At the r²SCAN level, Zn2SnGeN4 [I-4, #82] (at 300 K) shows a phonon frequency at which cumulative κ_lat reaches 50% of the total of 70 cm^-1 and a phonon frequency at which cumulative κ_lat reaches 90% of the total of 132 cm^-1.